First-principles data

At the hybrid DFT (HSE06) level, Zr3Ga (Pmmn) shows a mean atomic volume of 21 A^3/atom.
According to DFT (PBEsol), Ti3Pt3SnSi2 (Imm2) has a mean atomic volume of 18 A^3/atom.